formula; system; theory; remark; energy of the heaped or upright form less the flat-lying form [eV]
a 3-atom Sn cluster on α-cristobalite SiO2(101) with 4.9 single silanols per nm²; unreacted with the surface; r²SCAN+rVV10; "this method missed its lab check; may include a change of the surface itself; the flat form isn't level"; 0.08